First-principles data

Ti(CH2)(CH3)Cp2 adsorbed on Si-terminated C49-TiSi2(021) (axes a < c < b); rev-vdW-DF2; net charge of the adsorbed species by Bader analysis -0.66 e; ΔΦ upon adsorption (1 adsorbate per 1.9 nm²) -0.84 eV; highest harmonic vibrational frequency of the adsorbate 3162 cm^-1
gas-phase dissociative ionization e⁻ + SiF2(OEt) → SiF(OEt)⁺ + F + 2 e⁻; r2SCAN-D4//ωB97X-D3(BJ) (remark: not checked against measurements); thermochemical threshold Eth(0 K) 13.79 eV